{"formula": "O-site vacancy in a low-density amorphous InGaZnO4 model (4.75 g/cm³)", "case": "168-atom sample no. 2", "xc": "DD-PBE0", "remark": "a learned potential made the glass; not checked against measurements", "transition level below conduction band (+2/0, between each charge's most stable site) [eV]": 0.77}